FeAl (space group Imma)
functional: r²SCAN
average Bader charge of Fe: -1.20 e
average Bader charge of Al: 1.20 e

cubic Au1 S4 Zr2 (space group Fd-3m)
functional: r²SCAN
interband ε_2 at 0.5 eV: 3.4
interband ε_2 at 0.75 eV: 1.9
interband ε_2 at 1 eV: 1.7
interband ε_2 at 1.25 eV: 2.6
interband ε_2 at 1.5 eV: 3.3
interband ε_2 at 2 eV: 8.3

orthorhombic Hf2 Pt1 Rh5 (space group Pbam)
functional: r²SCAN
formation energy from the elements: -0.87 eV/atom

tetragonal Cd1 O6 Pa1 Pu1 (space group P4_2nm)
functional: r2SCAN+U
Pu–O nearest-neighbor distance: 2.13 Å
Pa–O nearest-neighbor distance: 2.16 Å
Cd–O nearest-neighbor distance: 2.29 Å

tetragonal Ni1 O4 Ta1 (space group I4_1md)
functional: r2SCAN+U
electron DOS effective mass: 9.3 m₀
effective density of states in the conduction band at room temperature: 7.1e+20 per cm³
separation between the lowest conduction band and the next one of the same spin: 0.00 eV
ΔE from CBM to opposite-spin CBM: 1.89 eV
effective hole mass: 2.1 m₀
density of states effective mass of holes: 1.5 m₀

tetragonal Bi1 Ca1 La1 O1 (space group P4/nmm)
functional: r2SCAN+rVV10
Ca–O nearest-neighbor distance: 2.31 Å
La–O nearest-neighbor distance: 2.49 Å
Ca–Bi nearest-neighbor distance: 3.25 Å

monoclinic Cr2 Mn1 Rb2 Se6 (space group C2/m)
functional: r2SCAN+rVV10
average Bader volume of Rb: 28.0 Å^3
average Bader volume of Mn: 10.5 Å^3
average Bader volume of Cr: 10.7 Å^3
average Bader volume of Se: 31.2 Å^3

tetragonal Au1 Nb1 Ni1 Zn1 (space group P4mm)
functional: r²SCAN
bare plasma frequency ω_pl: 6.14 eV
square root of the mean-square Fermi velocity: 5.66 ×10⁵ m/s
ρ_0 × λ: 7.96 ×10⁻¹⁶ Ω m²
ħω_p,min: 4.49 eV
max. plasma freq.: 6.82 eV
ρ_0λ along the best axis: 6.65 ×10⁻¹⁶ Ω m²